| Formula | Symmetry | Method | Remark | Formation energy [eV/atom] |
|---|---|---|---|---|
| orthorhombic Ca2 Cs1 K1 P2 | Pmmm | PW91 | doubtful: it includes the strain energy of another functional's geometry | -0.59 |
| InGaAlN3 | I4mm | SevenNet-0 (machine-learned potential) | - | -0.28 |
| monoclinic As2 Ga3 N4 Sb3 | Cm | GGA-PBE | - | 0.26 |
| cubic In4 N1 Sb3 | P$\bar{4}$3m | rVV10 | - | 0.13 |
| TiSiC2 | P3m1 | GGA-PBE | - | -0.17 |
| hexagonal Al2 Nb1 | P6$_2$22 | PET-OMat-S (machine-learned potential) | - | -0.15 |
| monoclinic Ga1 In10 Sn1 | C2 | MACE-MPA-0 (machine-learned potential) | - | 0.02 |
| rhombohedral Ga1 In1 O3 | R32 | r2SCAN meta-GGA | doubtful: it includes the strain energy of another functional's geometry | -1.93 |